* TiSi4C5 [R3m]: DFT (PBEsol) electron effective mass 0.97 m_e
* RbKSn2O3 [R-3m]: GW (G0W0@PBE) computed smallest valence-to-conduction band gap at the same k-point 1.629 eV
* α-SnO [P4/nmm]: SevenNet-0 (machine-learned potential) (remark: doubtful: it includes the strain energy of another functional's geometry) total-energy difference E − E_Cmce -112.2 meV/atom
* ZrTi3O8 [Immm]: GFN1-xTB (tight binding) computed energy gap 1.63 eV